DFT results

PBEsol run on lanthanum(III) telluride (R-3c) finished: lowest zone-centre optic mode frequency (negative when imaginary) = 18.31 cm^-1, mean phonon thermal conductivity κph at a temperature of 300 K = 0.669 W/(m K), κL (⊥ c, 300 K) = 0.611 W/(m K), lattice thermal conductivity parallel to c (300 K) = 0.785 W/(m K), directionally averaged lattice thermal conductivity at 300 K without isotope scattering = 0.670 W/(m K), average high-frequency dielectric constant = 8.396 [experimental value: La2Te3 (Th3P4 type, I-43d): thermal conductivity 0.7 W/(m K)]
revTPSS run on MgCdHg2Te4 (P-42m) finished: ΔEf = -0.36 eV/atom
r2SCAN run on Sr2OPo (P4/nmm) finished: mean atomic volume = 28.3 Å³ per atom
HSE06 run on AgCuCdGeSeS3 (P1) finished: ΔEf = -0.47 eV/atom
PET-OMat-S (machine-learned potential) run on AlZn3 (R-3m), +3% biaxial strain in the (0001) plane finished: lowest zone-centre optic mode frequency (negative when imaginary) = 82.83 cm^-1
r2SCAN+D3(BJ) run on Al2SiGeP2 (Cm) (remark: doubtful) finished: εs = 10.8
PBEsol run on IrAgSn4 (P4/mmm) finished: mean atomic volume = 22.9 Å³ per atom
r2SCAN run on Na3In2GaO6 (P-31m), -1% uniaxial strain along [0001] finished: average transverse strain = 0.059 %
HSE06 run on Ga3AlSb4 (P-43m) finished: calculated minimum direct band gap = 1.001 eV
HSE06 run on K3In2Br5 (I4/mmm) finished: mean atomic volume = 37.2 Å³ per atom
WC run on ordered Sn0.25Si0.75 (Pmmn), -3% uniaxial strain along [010] finished: calculated minimum direct band gap = 0.290 eV
PBEsol run on ZnAlSbTe (R3m), -1% uniaxial strain along [1-100] finished: mean atomic volume = 28.4 Å³ per atom
revTPSS run on Mg3Pt2Au (P4/mmm) finished: density of states within about 0.2 eV of the Fermi energy = 0.253 states/eV per atom
r2SCAN+D3(BJ)-ATM run on Ti2Nb2SeS (Imma), +3.38% shear strain between [010] and [001] finished: calculated Eg = 0.00 eV
PBEsol run on AlGeO3 (P-31m) finished: mean atomic volume = 11.7 Å³ per atom
PBEsol+D3(BJ)-ATM run on chalcopyrite MgSiAs2 (I-42d), at 2 GPa finished: mean atomic volume = 22.0 Å³ per atom
HSE06 run on K2AuCuTe2 (P-6m2) (remark: doubtful: it includes the strain energy of another functional's geometry) finished: ΔEf = -0.74 eV/atom
PBEsol run on barium orthovanadate (R-3m), at 8 GPa (remark: without LO-TO splitting) finished: highest-frequency Γ mode without LO–TO splitting = 892 cm^-1
PBEsol+DMFT run on LiYRhAs (F-43m) finished: calculated Eg = 0.35 eV
PBEsol run on MgIrZn (Amm2) finished: bulk modulus B = 142 GPa
rMS-RPBEl run on Ba3Sc2ZrO9 (P-3m1), +1.5% biaxial strain in the (11-20) plane finished: density of states within about 0.4 eV of the Fermi energy = 0.798 states/eV per atom
PBE0-1/3 run on Li2PbSSe2 (Cmc21) (remark: without LO-TO splitting) finished: highest-frequency Γ mode without LO–TO splitting = 343 cm^-1
r2SCAN run on MgAsTe (Pmn21) finished: density of states within about 0.2 eV of the Fermi energy = 0.422 states/eV per atom, Drude plasma energy ħω_p averaged over directions = 3.458 eV, directionally averaged resistivity–mean free path product = 23.58 10⁻¹⁶ Ω m²
r2SCAN+rVV10 run on Hf3VN4 (Pmm2) finished: mean atomic volume = 10.8 Å³ per atom